First-principles data

r²SCAN+U run on Tl2HgUBr8 in P2/m finished: 300 K effective density of valence-band states N_V = 4.4e+19 per cm³, ΔE to next VB (same spin) = 0.11 eV, energy distance to the opposite-spin VBM = 0.32 eV
r²SCAN run on AmO₄Sr in Pbcm finished: 300 K effective density of valence-band states N_V = 9.7e+19 per cm³, ΔE to next VB (same spin) = 0.00 eV, energy distance to the opposite-spin VBM = 1.08 eV
r²SCAN+rVV10 run on FeFr₂S₂ in Ibam finished: 300 K effective density of valence-band states N_V = 5.9e+20 per cm³, ΔE to next VB (same spin) = 0.00 eV, energy distance to the opposite-spin VBM = 0.50 eV
r²SCAN+U+rVV10 run on Cl₅CoKSr in C2/c finished: 300 K effective density of valence-band states N_V = 5.9e+20 per cm³, ΔE to next VB (same spin) = 0.00 eV, energy distance to the opposite-spin VBM = 0.23 eV
r²SCAN+rVV10 run on CsK₂O₂Pt in Pnnm finished: 300 K effective density of valence-band states N_V = 8.4e+20 per cm³, ΔE to next VB (same spin) = 0.00 eV, energy distance to the opposite-spin VBM = 0.26 eV
r²SCAN run on FeK₂O₁₂Pu₃ in C2/m finished: 300 K effective density of valence-band states N_V = 2.9e+20 per cm³, ΔE to next VB (same spin) = 0.09 eV, energy distance to the opposite-spin VBM = 0.74 eV
r²SCAN+U run on CeNaO₆Ti₂ in R32 finished: 300 K effective density of valence-band states N_V = 4.4e+20 per cm³, ΔE to next VB (same spin) = 1.95 eV, energy distance to the opposite-spin VBM = 2.00 eV
r²SCAN+rVV10 run on Ce₂Cs₂HfS₆ in C2/m finished: 300 K effective density of valence-band states N_V = 1.1e+21 per cm³, ΔE to next VB (same spin) = 0.00 eV, energy distance to the opposite-spin VBM = 2.01 eV